PrSF (001)/gallium arsenide (100) by r2SCAN+rVV10 -> work of separation 1.01 J/m², shortest distance across 2.62 Å, interface dipole -0.194 eV
Mg$_{3}$P$_{2}$O$_{8}$ (011)/t-ZrO$_{2}$ (100) by r2SCAN+rVV10 -> work of separation 1.07 J/m², shortest distance across 1.96 Å, interface dipole 1.77 eV